| formula | symmetry | theory | remark | result |
|---|---|---|---|---|
| FeRhF₅ | C2/c, No. 15 | PBE+U | - | largest spin moment on one atom 3.780 μB |
| Pt₅Rh₂Al₇ | Cmmm, No. 65 | PET-OMat-S (machine-learned potential) | without LO-TO splitting | top optical phonon 315 cm⁻¹ |